Simulation summary

UO (space group Fm-3m) / optB86b-vdW / spin contribution to the U magnetic moment: 1.52 μ_B
cubic UO2 / optB86b-vdW / spin contribution to the U magnetic moment: 1.68 μ_B [measured: ordered moment 1.8 μB (fluorite, for U, 0 K)]
UB2 (space group P6/mmm) / rVV10 / spin contribution to the U magnetic moment: 0.00 μ_B
L12 Al3U / PBEsol / spin contribution to the U magnetic moment: 1.85 μ_B
USi3 (space group Pm-3m) / RPBE / spin contribution to the U magnetic moment: 0.00 μ_B
UAs2 (space group P4/nmm) / r²SCAN+D4 / spin contribution to the U magnetic moment: 1.88 μ_B [measured: ordered moment 1.61 μB (for U, neutron diffraction)]
tetragonal U3Si / r2SCAN / spin contribution to the U magnetic moment: 0.60 μ_B
URu2Si2 (space group I4/mmm) / rev-vdW-DF2 / spin contribution to the U magnetic moment: 1.77 μ_B [measured: ordered moment 0.03 μB (CeCu2Si2 type, for U)]